Calculated properties

crystal	case	functional	remark	vertical defect level above the valence band edge of amorphous Hf0.5Zr0.5O2, charge state 0 to +1 [eV]	ionic relaxation energy in charge state +1 after a vertical transition from charge state 0 [eV]	mass-weighted distortion ΔQ (+1/0) [amu^½ Å]
interstitial H atom in the vicinity of the a-Hf0.5Zr0.5O2/a-SiO2 interface	depth of 1.3 Å in amorphous SiO2 from interface 1, 1 O neighbor(s) in charge state +1, 1 Si neighbor(s) in charge state -1	HSE06	one site in one model; a metastable level; the H stays a proton, with its electrons on the stack's own atoms; this method missed its lab check; includes rebonding	1.26	3.90	13.6